Calculated properties

a-InGaZnO4, O atom (bonded to 2 In, 1 Ga and 1 Zn; 3.96 Å from the defect) at interstitial H (charge +1; as a hydroxyl; nearest metals Ga at 2.4 Å, In at 2.5 Å, In at 2.7 Å, In at 2.9 Å and In at 3.0 Å) by HSE06 on r²SCAN geometries (remark: such values missed their lab check; a learned potential made the glass) => ¹⁷O quadrupole coupling constant (C_Q) 1.93 MHz